Computed values

Q: What does B3LYP give for rhombohedral CuRbCs4Sb2 in R-3m, #166 (+2% uniaxial strain along [1-100], other dimensions held)?
A: The calculated electronic band gap is 1.49 eV.